DFT results

compound, case, functional, W-F separation at the saddle point (bond formed in the reaction) [Å], "W-F interatomic distance at the saddle point, shorter of two bonds the reaction breaks [Å]", "W-F distance at the transition state, a bond that the reaction breaks, longer of two [Å]", lower bound on the imaginary frequency of the transition state [cm⁻¹]
W(110) bearing 8.0 terrace F per nm², "etch step *WF3 + *F → WF4(g) (the W is an adatom, and takes F from the terrace), 1.13 nm² cell", r2SCAN+rVV10, 2.50, 2.38, 4.04, 225